Simulation summary

RPBE//rev-vdW-DF2 gives the reaction Me-amd* → CH3NC(CH3)NCH2* + H* on Ru(10-15) (Me-amd: N,N'-dimethylacetamidinate) an activation barrier from the adsorbed reactant of 0.85 eV. RPBE//rev-vdW-DF2 gives the reaction Mo(cyclo[CCHCHCHCH])(Cp)* → Mo(Cp)* + cyclo[CCHCHCHCH]* on Mo(110) an activation barrier from the adsorbed reactant of 0.70 eV. RPBE//rev-vdW-DF2 gives the surface reaction BHN(C(CH3)(NCH3))(CH3)(ads) → BN(C(CH3)(NCH3))(CH3)(ads) + H(ads) on Rh(111) an activation barrier from the adsorbed reactant of 0.08 eV.